YFeI [#164] | r2SCAN+rVV10 | energy of formation: -0.69 eV per atom
MoCrCo2B6 [Amm2], no spin | DFT (PBE) | density: 6.83 g/cm³ | cohesive energy: 6.16 eV/atom | states at Fermi level: 0.49 per eV per atom
Na3PdO2 [#72] | DFT (r2SCAN) | net moment: 0.00 μB per atom
NaSnP [#186] | vdW-DF3-opt2 | volume: 25.4 Å³ per atom
EuP2N4 [#40] | DFT (PBE) | density: 5.19 g/cm³ | energy above competing phases: -207 meV/atom | cohesive energy: 5.08 eV/atom
NaTl3Be2F8 [#164] | hybrid DFT (HSE06) | calculated least direct gap: 5.28 eV
Rb2Au6Pb [#164] | DFT (r2SCAN) | energy of formation: -0.11 eV per atom
LiInSnO4 [#74] | DFT (r2SCAN) | energy of formation: -1.92 eV per atom
Na2FeTeO6 [P-31c] | r2SCAN+U (remark: the magnetic order is undecided) | largest atomic moment: 1.85 μB | magnetisation: 0.20 T | lead of parallel spins over the best other order: 0.0 meV per magnetic atom
SrAcMnFeO6 [#216], transition: Curie | r2SCAN+U fit to orders | mean-field Curie temperature by the fit to orders: 358 K | Curie-Weiss temperature by the fit to orders: 285 K | magnon bandwidth by the fit to orders: 133 meV
NaHfReH6 [#216] | hybrid DFT (HSE06) | calculated least direct gap: 3.48 eV
Gd2Ni2Ga [Immm] | DFT (r2SCAN) | bulk modulus: 92 GPa
NbOCl2 [C2] | r2SCAN+rVV10 | energy of formation: -2.13 eV per atom [observed: formation enthalpy -774 kJ/mol (298 K)]
PbLuAuSe3 [#2] | rev-vdW-DF2 | volume: 25.8 Å³ per atom
EuZr(BO3)2 [#176] | DFT (r2SCAN) | volume: 12.2 Å³ per atom
LaMnSiSb [I4/mmm] | DFT (r2SCAN) | volume: 24.0 Å³ per atom
BeV2O6 [#96] | PET-MAD corrected by r2SCAN, by heating in classical dynamics | temperature of its mean structure's first change of symmetry in dynamics under a potential corrected by DFT: 75 K
Mn2SbTe [I-42d] | DFT (r2SCAN) | largest atomic moment: 4.31 μB | magnetisation: 0.85 T | size of the spin polarisation at Fermi level: 100 % | lead of parallel spins over the best other order: 56.9 meV per magnetic atom
Zn(BF4)2 [#147] | r2SCAN+rVV10 | shear modulus: 17 GPa | Young's modulus: 42 GPa
ordered Hf0.8Zr0.2Te0.4S1.6 [#156] | DFT (r2SCAN) | net moment: 0.00 μB per atom
GdZnPO [#166] | DFT (r2SCAN) | volume: 16.8 Å³ per atom
ScNi2Be3 [P6/mmm] | DFT (r2SCAN) | density: 4.71 g/cm³ | energy above competing phases: -29 meV/atom | cohesive energy: 4.53 eV/atom | states at Fermi level: 0.49 per eV per atom
LaCdSn [#194] | DFT (PBE) | energy of formation: -0.57 eV per atom
ScCoH6 [F-43m] | DFT (r2SCAN) | calculated least direct gap: 2.44 eV
CaC2-type BaO2 | DFT (r2SCAN) | net moment: 0.00 μB per atom
Chevrel-phase PbMo6Se6S2, (10-11)-oriented surface | learned potential, on a structure that it relaxed and DFT didn't | adsorption energy of H by a learned potential, on a structure that it relaxed and DFT didn't: 0.12 eV
Zr3Ta2Os2Ir3 [Immm] | DFT (PBE) | bulk modulus: 213 GPa
Fe2Mo3O8 [#186] | r2SCAN+U | largest altermagnetic splitting: 0.04 eV | mean altermagnetic splitting: 0.004 eV | lead of the best altermagnetic order over the best other: 0.2 meV per magnetic atom
Mg4CoNi3Si4 [#111] | DFT (r2SCAN) | volume: 14.8 Å³ per atom
Sm3Hg5 [#189] | DFT (r2SCAN) | energy of formation: -0.49 eV per atom
RbAlF4 [Pmmn] | DFT (r2SCAN) | net moment: 0.00 μB per atom
Cs2KYCl6 [#225] | r2SCAN0 | calculated least direct gap: 7.64 eV | density: 2.89 g/cm³ | energy above competing phases: 9 meV/atom